First-principles data

| Formula | Case | Functional | Computed energy gap [eV] |
|---|---|---|---|
| cubic VFeSb | +1.5% uniaxial strain along [001] | PBEsol0 | 2.0 |